Computed values

According to r²SCAN + SOC, silver tetrafluoroaurate (AgAuF4) (No. 70) has a spin splitting of the valence band of 0.00 meV, a valence-band spin-splitting strength αv of 0.00 eV Å, a spin-orbit-induced spin splitting in the conduction band of 0.00 meV and a conduction band spin splitting parameter αc of 0.00 eV Å.

According to r²SCAN + SOC, lanthanum(III) iodide (LaI3) (No. 63) has a spin splitting of the valence band of 0.00 meV, a valence-band spin-splitting strength αv of 0.00 eV Å, a spin-orbit-induced spin splitting in the conduction band of 0.00 meV and a conduction band spin splitting parameter αc of 0.00 eV Å.

At the r²SCAN + SOC level, Sn(PF6)F (No. 1) shows a spin splitting of the valence band of 0.00 meV, a spin-orbit-induced spin splitting in the conduction band of 0.00 meV and a conduction band spin splitting parameter αc of 0.07 eV Å.

At the r²SCAN + SOC level, NaSr4Sb3O12 (No. 14) shows a spin splitting of the valence band of 0.00 meV, a valence-band spin-splitting strength αv of 0.00 eV Å, a spin-orbit-induced spin splitting in the conduction band of 0.00 meV and a conduction band spin splitting parameter αc of 0.00 eV Å.

According to r²SCAN + SOC, Ca12Be17O29 (F-43m) has a spin splitting of the valence band of 0.00 meV and a spin-orbit-induced spin splitting in the conduction band of 0.00 meV.

According to r²SCAN + SOC, Na3Li3Sc2F12 (No. 230) has a spin splitting of the valence band of 0.00 meV, a valence-band spin-splitting strength αv of 0.00 eV Å, a spin-orbit-induced spin splitting in the conduction band of 0.00 meV and a conduction band spin splitting parameter αc of 0.00 eV Å.

According to r²SCAN + SOC, CsMg3ZnP3 (Pmm2) has a spin splitting of the valence band of 12 meV, a valence-band spin-splitting strength αv of 0.42 eV Å and a spin-orbit-induced spin splitting in the conduction band of 0.00 meV.

According to r²SCAN + SOC, Sb(CH3)(N3)2 (No. 2) has a spin splitting of the valence band of 0.00 meV, a valence-band spin-splitting strength αv of 0.00 eV Å, a spin-orbit-induced spin splitting in the conduction band of 0.00 meV and a conduction band spin splitting parameter αc of 0.00 eV Å.

According to r²SCAN + SOC, C14H10N2OS (No. 7) has a spin splitting of the valence band of 0.00 meV and a spin-orbit-induced spin splitting in the conduction band of 0.00 meV.

At the r²SCAN + SOC level, Cs2PaF7 (No. 15) shows a spin splitting of the valence band of 0.00 meV, a valence-band spin-splitting strength αv of 0.00 eV Å, a spin-orbit-induced spin splitting in the conduction band of 0.00 meV and a conduction band spin splitting parameter αc of 0.00 eV Å.

According to r²SCAN + SOC, RaBAsO5 (No. 152) has a spin splitting of the valence band of 0.00 meV and a spin-orbit-induced spin splitting in the conduction band of 0.00 meV.

According to r²SCAN + SOC, NaCdAsO4 (No. 62) has a spin splitting of the valence band of 0.00 meV, a valence-band spin-splitting strength αv of 0.00 eV Å, a spin-orbit-induced spin splitting in the conduction band of 0.00 meV and a conduction band spin splitting parameter αc of 0.00 eV Å.

According to r²SCAN + SOC, C19H13ClN2 (No. 2) has a spin splitting of the valence band of 0.00 meV, a valence-band spin-splitting strength αv of 0.00 eV Å, a spin-orbit-induced spin splitting in the conduction band of 0.00 meV and a conduction band spin splitting parameter αc of 0.00 eV Å.

According to r²SCAN + SOC, K2CaCd2O4 (No. 12) has a spin splitting of the valence band of 0.00 meV, a valence-band spin-splitting strength αv of 0.00 eV Å, a spin-orbit-induced spin splitting in the conduction band of 0.00 meV and a conduction band spin splitting parameter αc of 0.00 eV Å.

At the r²SCAN + SOC level, SrAsS3 (No. 14) shows a spin splitting of the valence band of 0.00 meV, a valence-band spin-splitting strength αv of 0.00 eV Å, a spin-orbit-induced spin splitting in the conduction band of 0.00 meV and a conduction band spin splitting parameter αc of 0.00 eV Å.

At the r²SCAN + SOC level, C11H18BNO5 (No. 4) shows a spin splitting of the valence band of 0.00 meV and a spin-orbit-induced spin splitting in the conduction band of 0.00 meV.

According to r²SCAN + SOC, Mg3ZnPo4 (No. 215) has a spin splitting of the valence band of 0.00 meV and a spin-orbit-induced spin splitting in the conduction band of 0.00 meV.

According to r²SCAN + SOC, GaH2P3O10 (No. 14) has a spin splitting of the valence band of 0.00 meV, a valence-band spin-splitting strength αv of 0.00 eV Å, a spin-orbit-induced spin splitting in the conduction band of 0.00 meV and a conduction band spin splitting parameter αc of 0.00 eV Å.

At the r²SCAN + SOC level, YOS (No. 64) shows a spin splitting of the valence band of 0.00 meV, a valence-band spin-splitting strength αv of 0.00 eV Å, a spin-orbit-induced spin splitting in the conduction band of 0.00 meV and a conduction band spin splitting parameter αc of 0.00 eV Å.

At the r²SCAN + SOC level, KNa2AuS2 (No. 58) shows a spin splitting of the valence band of 0.00 meV, a valence-band spin-splitting strength αv of 0.00 eV Å, a spin-orbit-induced spin splitting in the conduction band of 0.00 meV and a conduction band spin splitting parameter αc of 0.00 eV Å.

At the r²SCAN + SOC level, Na3Ag2Br5 (No. 139) shows a spin splitting of the valence band of 0.00 meV, a valence-band spin-splitting strength αv of 0.00 eV Å, a spin-orbit-induced spin splitting in the conduction band of 0.00 meV and a conduction band spin splitting parameter αc of 0.00 eV Å.

According to r²SCAN + SOC, Li2PbZrF8 (I-4) has a spin splitting of the valence band of 1 meV and a spin-orbit-induced spin splitting in the conduction band of 130 meV.

According to r²SCAN + SOC, La2YCuTe5 (No. 36) has a spin splitting of the valence band of 7 meV, a valence-band spin-splitting strength αv of 0.36 eV Å, a spin-orbit-induced spin splitting in the conduction band of 5 meV and a conduction band spin splitting parameter αc of 0.18 eV Å.

According to r²SCAN + SOC, BiTeSe (No. 12) has a spin splitting of the valence band of 0.00 meV, a valence-band spin-splitting strength αv of 0.00 eV Å, a spin-orbit-induced spin splitting in the conduction band of 0.00 meV and a conduction band spin splitting parameter αc of 0.00 eV Å.

According to r²SCAN + SOC, S2O6I2F2 (No. 19) has a spin splitting of the valence band of 9 meV, a valence-band spin-splitting strength αv of 0.06 eV Å, a spin-orbit-induced spin splitting in the conduction band of 77 meV and a conduction band spin splitting parameter αc of 0.30 eV Å.

According to r²SCAN + SOC, C18H26Mo4N6O14 (No. 2) has a spin splitting of the valence band of 0.00 meV, a valence-band spin-splitting strength αv of 0.00 eV Å, a spin-orbit-induced spin splitting in the conduction band of 0.00 meV and a conduction band spin splitting parameter αc of 0.00 eV Å.

At the r²SCAN + SOC level, AgMoO2(AsO4) (No. 19) shows a spin splitting of the valence band of 22 meV, a valence-band spin-splitting strength αv of 0.12 eV Å and a spin-orbit-induced spin splitting in the conduction band of 0.00 meV.

At the r²SCAN + SOC level, Zr2CoIrAs2 (No. 6) shows a spin splitting of the valence band of 0.00 meV, a spin-orbit-induced spin splitting in the conduction band of 13 meV and a conduction band spin splitting parameter αc of 0.14 eV Å.

At the r²SCAN + SOC level, C13H9FN2O4 (P21) shows a spin splitting of the valence band of 0.00 meV and a spin-orbit-induced spin splitting in the conduction band of 0.00 meV.

According to r²SCAN + SOC, C10H10N2 (No. 43) has a spin splitting of the valence band of 0.00 meV and a spin-orbit-induced spin splitting in the conduction band of 0.00 meV.

According to r²SCAN + SOC, C8H14K2O12 (No. 14) has a spin splitting of the valence band of 0.00 meV, a valence-band spin-splitting strength αv of 0.00 eV Å, a spin-orbit-induced spin splitting in the conduction band of 0.00 meV and a conduction band spin splitting parameter αc of 0.00 eV Å.

At the r²SCAN + SOC level, molybdenum sulfoselenide (MoSeS) (No. 164) shows a spin splitting of the valence band of 0.00 meV, a valence-band spin-splitting strength αv of 0.00 eV Å, a spin-orbit-induced spin splitting in the conduction band of 0.00 meV and a conduction band spin splitting parameter αc of 0.00 eV Å.